Formula, Space group, Method, Remark, Result
Co2 In1 Mg2, "P4/mbm, tetragonal", r²SCAN, -, cell volume per atom 16.8 Å^3/atom
Al1 Sc2 Si1, "Amm2, orthorhombic", r²SCAN, -, "phonon-limited resistivity at 300 K along the most conductive direction (r2SCAN, with any spin-orbit correction) 14.17 μΩ·cm"
Ca1 O5 Sr4, "R3̄m, rhombohedral", PBE0, -, theoretical band gap Eg 5.56 eV
YTiSi, P4/nmm, "r²SCAN, for the best-conducting or the mean polarisation", above a zero of ε1 at 0.64 eV that is too damped to count, lowest plasmon energy for the most conductive or the average polarisation 15.23 eV
Lu1 Mo1 O4, "P2/c, monoclinic", r²SCAN, -, theoretical direct band gap 0.51 eV
Hg1 Mg2 S4 Zn1, "I4̄2m, tetragonal", r²SCAN+rVV10 with independent particles and HSE06's gap, -, V-number 11.7; polarization-dependent absorption edge shift 0.08 eV; ε∞ (IPA) 5.00; photovoltaic efficiency limit for an absorber thickness of 500 nm 6.2 %; absorption coefficient at 589 nm 0.00 per μm
P3 Ti5, "Pnma, orthorhombic", r²SCAN, -, cell volume per atom 14.7 Å^3/atom
Cu2 S1 Se2 Sn1, "Cmc2₁, orthorhombic", HSE06, -, theoretical direct band gap 0.43 eV